Compound, System, Theory, Remark, log₁₀ of the uptake-rate ratio of NiSi(010) to SiO2 at 150 °C, log₁₀ of the uptake-rate ratio of NiSi(010) to SiO2 at 250 °C, log₁₀ of the uptake-rate ratio of NiSi(010) to SiO2 at 350 °C
"bare NiSi(010), in the setting Pnma, whose b is the shortest axis versus amorphous SiO2 with 4.1 OH per nm²", "initial uptake of tetrakis(ethylmethylamido)hafnium with no inhibitor, at 10 Pa precursor", transition-state theory on rev-vdW-DF2//r2SCAN+rVV10 (no better than guessing on published processes), "this method missed its lab check on sticking probabilities; first steps on ideal surfaces, not a film's selectivity; one patch of a glass that a learned potential made; the slab has a lower form; this approach missed its lab check on selectivity; uptake on NiSi(010) may be too high; uptake on SiO2 may be too high", 0.0, 0.0, -0.7